Simulation summary

Calculations on RuIrZn6 (space group Fm-3m) with r²SCAN yield a calculated density of 10.58 g/cc, a decomposition energy ΔEd (compound minus competing phases) of 43 meV atom⁻¹, a cohesive energy per atom of 2.96 eV per atom and a DOS(EF) of 0.51 per eV per atom.